Compound  Symmetry  Case  measured  Theory  Remark  Result
CdZn3Se2Te2  R3m  +0.75% uniaxial strain along [11-20]  -  PET-OMat-S (machine-learned potential)  -  lowest optical phonon at the zone centre (negative if imaginary) 27.72 cm⁻¹
3R-GaSe  -  -  -  HSE06+D3  -  lowest optical phonon at the zone centre (negative if imaginary) 58.81 cm⁻¹
GaAl2BAs4  Pmm2  -  -  BEEF-vdW  -  lowest optical phonon at the zone centre (negative if imaginary) 72.54 cm⁻¹
InAuY  P-62m  -  -  GGA-PBEsol  -  lowest optical phonon at the zone centre (negative if imaginary) 68.38 cm⁻¹
hcp Ru  P63/mmc  +1% uniaxial strain along [1-100]  -  r²SCAN  doubtful: the k-mesh, or the interpolation on it, may be too coarse  lowest optical phonon at the zone centre (negative if imaginary) 195.3 cm⁻¹
Zr2TiC  P-6m2  -  -  GGA-PBEsol  -  lowest optical phonon at the zone centre (negative if imaginary) 33.91 cm⁻¹
hexagonal diamond Si  P63/mmc  +1.5% biaxial strain in the (0001) plane  unstrained Si (Fd-3m): thermal conductivity = 150 W/(m K) (bulk); unstrained Si (diamond cubic, Fd-3m): thermal conductivity = 150 W/(m K) (300 K)  PET-OMat-S (machine-learned potential)  -  lowest optical phonon at the zone centre (negative if imaginary) 109.9 cm⁻¹; mean lattice thermal conductivity at 300 K 103.8 W/(m K); lattice thermal conductivity across the c axis at 300 K 105.9 W/(m K); lattice thermal conductivity along the c axis at 300 K 99.62 W/(m K); mean lattice thermal conductivity at 300 K with a single isotope of each element 109.9 W/(m K)
SnPbSSe  R3m  -  -  GGA-PBEsol  -  lowest optical phonon at the zone centre (negative if imaginary) 42.00 cm⁻¹